Cu4Pd8Sc3Y in Immm / BEEF-vdW (remark: doubtful: it includes the strain energy of another functional's geometry) / energy of mixing from ScPd2Cu and YPd2Cu in the I4/mmm structure 4.474 meV/atom